tetragonal Mn4 Nb5 W1 (P4/mmm, tetragonal) by DFT-PBEsol (remark: without LO-TO splitting) → top zone-centre optical mode 287 cm^-1
tetragonal ordered Ga0.75Al0.25N (I-42m, tetragonal), point defect V_Al (q = 0), 32-site supercell by DFT-PBEsol (remark: doubtful) → calculated width of the largest electronic gap close to EF 1.735 eV [experimental value: Ga0.75Al0.25N (alloy): optical gap = 4.2 eV (film, nanostructure, 10 K, approximate absorption edge, waveguide layer in GaN quantum dot heterostructure, photoluminescence excitation)]
orthorhombic LaInO3, point defect As_O (3-fold site), site fraction 1/24 by EV93 → total magnetic moment per cell 0.995 μ_B, largest atomic spin magnetic moment 0.346 μ_B
cubic Al2 Cu1 Pd1 (Fm-3m, cubic), (110)-oriented surface, d_slab = 10.6 Å by DFT-r2SCAN (remark: doubtful) → N(E) within ~0.2 eV of EF 0.282 states/eV per atom
trirutile Ta2VO6, point defect Pt_Ta, site fraction 1/8 by r2SCAN+rVV10 (remark: not the ground state; doubtful: the moment doesn't fit the electron count, so bands are partly filled on this k-mesh) → total magnetic moment per cell 10.33 μ_B, largest atomic spin magnetic moment 2.019 μ_B
tetragonal Al1 Cr4 (I4/m, tetragonal), (110)-oriented surface, d_slab = 18.1 Å by DFT (LDA) → N(E) within ~0.2 eV of EF 0.667 states/eV per atom
trigonal Mn1 Ni1 Se2 (P-3m1, trigonal), (10-10)-oriented surface, d_slab = 9.4 Å by PBEsol+SOC (remark: doubtful: it includes the strain energy of another functional's geometry) → γ_surf 0.52 J/m²
monoclinic Cu1 Pt5 (C2/m, monoclinic), (110)-oriented surface, d_slab = 5.3 Å by WC (remark: doubtful: it includes the strain energy of another functional's geometry) → γ_surf 2.37 J/m²